First-principles data

compound	symmetry	case	method	result
S1 Se1 Sn1	P6$_{3}$mc, #186	neutral Se vacancy, Se-rich	r2SCAN+rVV10	unrelaxed defect formation energy 2.33 eV; net moment change 0.0 μB
Cd1 O2 Rb2	Pbcn, #60	neutral O vacancy, O-rich	r²SCAN	unrelaxed defect formation energy 3.76 eV; net moment change 0.0 μB
C$_{10}$H$_{12}$Cl$_{2}$CuN$_{4}$O$_{2}$	P$\bar{1}$, #2	neutral Cl vacancy, site 2i at 0.45 0.05 0.3, Cl-rich	r2SCAN+rVV10	unrelaxed defect formation energy 2.32 eV; net moment change 1 μB
niobium iron antimonide	F$\bar{4}$3m, #216	neutral Fe vacancy, Fe-rich	r²SCAN	unrelaxed defect formation energy 2.52 eV
anatase TiO2	I41/amd	neutral Ti vacancy, Ti-rich	r²SCAN	unrelaxed defect formation energy 17.71 eV; net moment change 2 μB
LiZn(CO3)(OH)	Pmn21	neutral Li vacancy, Li-rich	r²SCAN	unrelaxed defect formation energy 5.74 eV; net moment change 1 μB
Au5 Ca6	Immm, #71	neutral Au vacancy, site 4i at 0 0 0.17, Au-rich	r²SCAN	unrelaxed defect formation energy 1.50 eV
Ca1 Co2 Ge2	I4/mmm, #139	neutral Ca vacancy, Ca-rich	r²SCAN	unrelaxed defect formation energy 3.51 eV; net moment change 0.0 μB
cubic scandium dodecaboride	-	neutral B vacancy, B-rich	r²SCAN	unrelaxed defect formation energy 3.95 eV
Al5 Sc1 Ti2	I4/mmm, #139	neutral Ti vacancy, Ti-rich	r²SCAN	unrelaxed defect formation energy 2.29 eV
Ba3 In1 O9 Ru2	P6$_{3}$/mmc, #194	neutral O vacancy, site 6h at 0.51 0.02 0.25, O-rich	r²SCAN	unrelaxed defect formation energy 3.96 eV
lanthanum niobate	I4$_{1}$/a, #88	neutral La vacancy, La-rich	r²SCAN	unrelaxed defect formation energy 17.08 eV; net moment change 1 μB